In2GaAlAs4 [P-4m2] by SevenNet-l3i5 (machine-learned potential) => E_f -0.32 eV per atom
ordered PbZr0.5Ti0.5O3 [P4mm] by MACE-MPA-0+D3(BJ) (machine-learned potential) => E_f -2.57 eV per atom
ReMoO6, 2D sheet by GGA-PBE => E_f -1.69 eV per atom
alpha-silicon nitride [P31c] by PBE+D3(BJ) (remark: doubtful: it includes the strain energy of another functional's geometry) => E_f -1.19 eV per atom [experimental value: formation enthalpy = -828.9 kJ/mol, or -1.227 eV/atom (α)]
Bi2MnO2F5 [P-1] by PBE+U => E_f -2.44 eV per atom
In5AlP6 [Cm] by SevenNet-0 (machine-learned potential) => E_f -0.28 eV per atom
W6AlSiC4 [P-6m2] by GGA-PBEsol => E_f 0.10 eV per atom
KNbSe3 [R3m] by SevenNet-0 (machine-learned potential) => E_f -0.80 eV per atom
Y2In3BN6 [Cm] by GGA-PBE => E_f -0.39 eV per atom
ordered CuIn0.5Al0.5S2 [P-3m1] by r²SCAN => E_f -0.66 eV per atom
B1 hafnium mononitride by LDA (remark: doubtful: it includes the strain energy of another functional's geometry) => E_f -2.22 eV per atom [experimental value: formation enthalpy = -88.2 kcal/mol (B1, 298 K)]
Sr2ZrRuO6 [I4/m] by GGA-PBEsol (remark: doubtful: it includes the strain energy of another functional's geometry) => E_f -2.66 eV per atom
BaSr2Ti3O9 [P-3m1] by GGA-PBE => E_f -3.12 eV per atom
HfNi6Al [P4/mmm] by GGA-PBEsol (remark: doubtful: it includes the strain energy of another functional's geometry) => E_f -0.48 eV per atom
GaAl3N4 [P3m1] by r²SCAN (remark: doubtful: it includes the strain energy of another functional's geometry) => E_f -1.35 eV per atom
zinc tin nitride [P3m1] by PET-MAD-S 1.6+D3(BJ) (machine-learned potential) => E_f -0.07 eV per atom
ZrTaF6 [Fm-3m] by GGA-PBEsol => E_f -2.86 eV per atom
SnMgO2 [P4mm] by PBE+D3(BJ) => E_f -1.78 eV per atom
CoNi2GeSi2 [Pm] by PET-OMat-S (machine-learned potential) => E_f -0.35 eV per atom
SiGa [Fm-3m] by r²SCAN => E_f 0.39 eV per atom
PbCdSeTe [R3m] by LDA => E_f -0.38 eV per atom
Ni2Pd [P-6m2] by AM05 (remark: doubtful: it includes the strain energy of another functional's geometry) => E_f 0.12 eV per atom
ordered Co2Hf0.5Zr0.5Ni2 [Cmmm] by GGA-PBE (remark: doubtful: it includes the strain energy of another functional's geometry) => E_f -0.10 eV per atom
Na2MnFeF6 [C2/m] by GGA-PBE (remark: not the ground state) => E_f -2.36 eV per atom
YZn5 [P6/mmm] by AM05 => E_f -0.31 eV per atom
Ca3Zn4As4 [Immm] by MACE-MPA-0 (machine-learned potential) => E_f -0.60 eV per atom
barium silicofluoride [P2/m] by PET-MAD-S 1.6 (machine-learned potential) => E_f -2.93 eV per atom [experimental value: BaSiF6 (R-3m): formation enthalpy = -2894 kJ/mol, or -3.749 eV/atom (298 K)]
SnGePb3 [R3m] by PET-OMat-S (machine-learned potential) => E_f 0.23 eV per atom
CaPbTi2O6 [P4/mmm] by r²SCAN => E_f -3.00 eV per atom
SnSSe [P3m1] by PBE+D3(BJ) => E_f -0.45 eV per atom
Nb4CN3 [Cmmm] by GGA-PBEsol => E_f -1.08 eV per atom
SiSn [R-3m] by LDA (remark: doubtful: it includes the strain energy of another functional's geometry) => E_f 0.21 eV per atom